Simulation summary

Crystal  Symmetry  System  Method  Remark  Result
tin dioxide  P4$_2$/mnm, No. 136  rutile structure, shear on the (110) plane in the [001] direction, remaining stresses relaxed to zero  HSE06 on r²SCAN geometries  the same calculation in r2SCAN missed its lab check  ideal shear strength (estimated at r2SCAN's peak strain) 20.8 GPa
indium arsenide  F$\bar{4}$3m, No. 216  shear plane (111), shear direction [$\bar{1}$$\bar{1}$2], remaining stresses zero  RPBE  the same calculation in r2SCAN missed its lab check  ideal shear strength (first peak of the true stress) 5.47 GPa
silica  P4$_1$2$_1$2, No. 92  low cristobalite, (011)[100] shear, all other stress components relaxed  RPBE  the same calculation in r2SCAN missed its lab check; in r2SCAN an instability sets in before the peak; the crystal gives way abruptly  ideal shear strength (first peak of the true stress) 13.8 GPa
germanium  Fd$\bar{3}$m, No. 227  ordered alloy with Pb on 1 of 16 Ge sites, Ge$_{15}$Pb (F$\bar{4}$3m), uncharged cell, pure shear stress on (111) along [11$\bar{2}$], other stresses zero  RPBE  not checked against measurements; earlier instabilities weren't tested  ideal shear strength (first peak of the true stress) 3.98 GPa; engineering shear strain at the peak stress 28 %; change in the ideal shear strength from the pure host's -19.6 %
Ti2AlN  P63/mmc  MAX-phase structure, in shear on (0001) along [1-100], other stresses relaxed  RPBE  the same calculation in r2SCAN missed its lab check  ideal shear strength (first peak of the true stress) 11.0 GPa
tin  I4$_1$/amd, No. 141  β-tin type, [001] shear on (010), remaining stresses relaxed to zero  r2SCAN  this method missed its lab check; so low a stress is rough, and there may be a later peak; the functionals may not fail in the same way  ideal shear strength (first peak of the true stress) 1.49 GPa; ratio of the ideal strength to the shear modulus 0.055
platinum silicide  Pnma, No. 62  MnP prototype, b < a < c setting, pure shear stress on (010) along [001], other strains free to relax  RPBE  the same calculation in r2SCAN missed its lab check; in r2SCAN the structure is unstable, or nearly so, even before it's strained; earlier instabilities weren't tested  ideal shear strength (first peak of the true stress) 8.39 GPa
beryllium  P6$_3$/mmc, No. 194  shear plane (0001), shear direction [1$\bar{1}$00], remaining stresses zero  r2SCAN  this method missed its lab check  ideal shear strength (first peak of the true stress) 17.4 GPa; ratio of the ideal strength to the shear modulus 0.099